First-principles data

crystal & space group & system & theory & remark & result \\
\hline
NbPbS$_2$ & P6$_3$/mmc, #194 & Te$_{S}$, 1 in 16 & DFT-PBE & doubtful: it includes the strain energy of another functional's geometry & substitution energy 1.59 eV \\
GST225(0 1 0) & Cm, #8 & 12.0 Å film & DFT (LDA) & - & valence band maximum below the vacuum level 4.82 eV \\
chalcopyrite CGSe & I$\bar{4}$2d, #122 & neutral Cu$_{i}$, 32-atom cell, from the pure elements & DFT-PBEsol & doubtful: it includes the strain energy of another functional's geometry & defect formation energy 2.11 eV \\
BaAl$_2$Si$_2$(0 1 0) & Pnma, #62 & 4.3 Å film & revPBE & - & theoretical bandgap energy 0.49 eV \\
In$_2$AlP$_2$Sb & Imm2, #44 & - & DFT-r2SCAN & - & average electron effective mass 0.11 m_0 \\
PtNiAl$_3$(11$\bar{2}$0) & P3m1, #156 & 4.1 Å film & DFT-PBE & - & mean nearest-neighbour distance 2.493 angstrom; distance between the top and bottom atomic planes of the slab 2.175 angstrom; shortest nearest-neighbor distance 2.478 angstrom \\
ordered Ga$_{0.4}$Al$_{0.6}$As & Cm, #8 & - & DFT-r2SCAN & - & formation energy from the elements -0.56 eV per atom \\
MoWS2Te2 & P3m1 & neutral Te vacancy (next to 3 Mo), 24-atom cell & PBE+D3(BJ) & doubtful & net μ$_{spin}$ per cell 0.125 μB; highest spin moment of any atom 0.040 μB \\
NaAu$_2$CdGe$_2$(1 0 0) & Imm2, #44 & 8.6 Å film & DFT-PBE & doubtful & density of electronic states g(E) within roughly 0.2 eV on either side of the Fermi level 0.327 states/eV per atom \\
Sr2ZrTiO6 & P4/mmm & - & DFT (LDA) & doubtful: it includes the strain energy of another functional's geometry & formation energy referenced to the Pm$\bar{3}$m phases of SrTiO$_3$ and SrZrO$_3$ 17.57 meV/atom \\
ordered Sn$_{0.5}$Ge$_{0.5}$S$_{0.5}$Se$_{0.5}$(11$\bar{2}$0) & R3m, #160 & 6.0 Å film & DFT-r2SCAN & - & mean nearest-neighbour distance 2.455 angstrom; distance between the top and bottom atomic planes of the slab 3.895 angstrom; shortest nearest-neighbor distance 2.327 angstrom \\
Sr2Ir3O8 & R-3m & - & SevenNet-0 (machine-learned potential) & - & modulus of rigidity (Hill average) 29.19 GPa; Young's modulus E in the Hill approximation 80.44 GPa; second-order elastic constant C$_{11}$ 190.4 GPa; second-order elastic constant C$_{12}$ 121.6 GPa; second-order elastic constant C$_{13}$ 75.39 GPa; second-order elastic constant C$_{33}$ 119.2 GPa \\
wurtzite cadmium(II) telluride(10$\bar{1}$0) & - & 7.9 Å film & PW91 & doubtful: it includes the strain energy of another functional's geometry & E$_{surf}$ 0.18 J m⁻² \\
RuCoAl$_2$(1 1 0) & P4/mmm, #123 & 10.3 Å film & DFT-PBE & - & density of electronic states g(E) within roughly 0.2 eV on either side of the Fermi level 0.809 states/eV per atom \\
FeCoSeTe & Pmm2, #25 & two-dimensional crystal, 2 layers & rev-vdW-DF2 & doubtful & mean nearest-neighbour distance 2.334 angstrom; thickness between the outermost atoms 8.636 angstrom; mean interlayer spacing ⟨d⟩ 5.673 angstrom \\
InAlN2 & I-42d & (110) surface, 9.9 Å film & DFT-r2SCAN & doubtful: it includes the strain energy of another functional's geometry & E$_{surf}$ 2.04 J m⁻² \\